Simulation summary

- baddeleyite-type hafnia, complex formed by a N interstitial defect and a N interstitial defect, most favourable atomic arrangement for each defect charge: DD-r²SCAN (remark: not checked against measurements) V_rel (q = +2, E_F = VBM) 15.1 Å3, V_rel (q = +2, E_F = CBM) 17.6 Å3, strain derivative of the defect formation energy, dE_f/dε, for biaxial tension in the (001) plane, q = +2, E_F at the VBM -156 meV/%, ∂E_form/∂ε for [100] uniaxial loading with free lateral relaxation, tensile strain positive, charge +2, Fermi energy at the VBM -42 meV/%
- diamond cubic silicon (Fd-3m), complex formed by a substitutional B dopant and a substitutional Al dopant, most favourable atomic arrangement for each defect charge: HSE06 V_rel (q = -1, E_F = VBM) -11.9 Å3, V_rel (q = -1, E_F = CBM) -9.0 Å3, strain derivative of the defect formation energy, dE_f/dε, for biaxial tension in the (001) plane, q = -1, E_F at the VBM 91 meV/%, dE_f/dε for uniaxial stress ∥ [110] (ε > 0 in tension, q = -1, E_F = E_VBM, min. over orientations) 24 meV/%, formation energy change per unit tensile strain under [110] uniaxial stress, highest value over orientations, q = -1, E_F at the valence band maximum 61 meV/%
- 4H-silicon carbide, complex formed by a N interstitial defect and P on the C site, most favourable atomic arrangement for each defect charge: HSE06 (remark: the pair may not be bound; not checked against measurements) V_rel (q = +2, E_F = VBM) 18.0 Å3, V_rel (q = +2, E_F = CBM) 18.7 Å3, strain derivative of the defect formation energy, dE_f/dε, for biaxial tension in the (001) plane, q = +2, E_F at the VBM -741 meV/%, dE_f/dε for uniaxial stress ∥ [100] (ε > 0 in tension, q = +2, E_F = E_VBM, min. over orientations) -353 meV/%, formation energy change per unit tensile strain under [100] uniaxial stress, highest value over orientations, q = +2, E_F at the valence band maximum -193 meV/%